Calculations on an extra B atom in amorphous WN (mean over cells, at the highest saddle of the easiest endless path) with r2SCAN (remark: a learned potential made the glass) yield a first-neighbour distance of B of 1.46 Å and a coordination of B of 5.